Computed values

| Formula | Space group | Theory | Remark | Energy of mixing from In4SbTe3 and Al4SbTe3 in the I4/mmm structure [meV/atom] |
|---|---|---|---|---|
| Al2In2SbTe3 | Imm2 | WC | doubtful: it includes the strain energy of another functional's geometry | 14.67 |